Calculations on AlHf4C2Se in P-6m2, #187 (-0.75% (0001) biaxial strain) with DFT (PBEsol) yield a density of states within about 0.2 eV of the Fermi level of 0.203 states/eV per atom, an energy relative to the unstrained cell of 2.071 meV/atom and a mean in-plane stress, positive in tension of -2.517 GPa.

Calculations on rock-salt HgTe in Fm-3m (at 1 GPa) with HSE06 hybrid DFT yield a density of states within about 0.2 eV of the Fermi level of 0.467 states/eV per atom and a mean Fermi velocity of 9.188 10⁵ m/s.